Computed values

DFT-PBEsol run on SiO₂(101) (α-cristobalite, 4.9 single silanols/nm²), band of the Si-O stretch of OH bonded to Si (mixed with the bend of OH bonded to Si; motion of the slab's own bonds; 5 modes per cell) at the reacting site before the step O-H* + Hf(NEtMe)4 → O-Hf(NEtMe)3* + HNEtMe, computational cell 1.6 nm² in area (remark: such values missed their lab check in r2SCAN+rVV10) finished: harmonic wavenumber (intensity-weighted mean) = 905 cm-1